We ran DFT-r2SCAN on interfacial Ti in the Ru(0001)/β-Si3N4(0001) coincidence-lattice supercell (A = 1.58 nm² per solute, coincidence lattice of 25:3 surface meshes, azimuthal rotation 30°, Si3N4 strained by 2.6% and 2.6%) (remark: not checked against measurements; an idealized interface, with no sites tried inside the Si3N4; the fracture surfaces are metastable; includes a transfer of charge that parted faces wouldn't have) and found that its free-surface segregation energy of a solute from a substitutional site in bulk Ru to the Si3N4 fracture surface (negative if bound) is -0.23 eV.
We ran DFT-r2SCAN on germanium at the coincidence-lattice interface of ruthenium (0001) with the nitrogen-terminated (111) face of TiN (A = 1.01 nm² per solute, coincidence lattice of 16:13 surface meshes, azimuthal rotation 13.9°, TiN strained by 0.3% and 0.3%) (remark: not checked against measurements; an idealized interface, with no sites tried inside the TiN) and found that its surface segregation energy, substitutional solute in bulk Ru to the Ru fracture surface, negative if bound is -1.64 eV.
When Sn segregated to the coincidence interface between Ru(0001) and Ta-terminated TaN(0001) in the WC structure (A = 1.01 nm² per solute, coincidence lattice of 16:13 surface meshes, azimuthal rotation 13.9°, TaN strained by 2.2% and 2.2%) is calculated with DFT-r2SCAN (remark: not checked against measurements; an idealized interface, with no sites tried inside the TaN; the host has moments that may be an artifact; the conductor would break within itself first), the free-surface segregation energy of a solute from a substitutional site in bulk Ru to the TaN fracture surface (negative if bound) is -2.05 eV.
When Sn at the Σ7 (0001) twist GB in hcp Ru (solute concentration at the boundary of 1 atom/1.33 nm²) is calculated with DFT-r2SCAN (remark: not checked against measurements), the energy change on moving the solute from a substitutional site in bulk Ru to its most stable site on either fracture surface is -2.57 eV.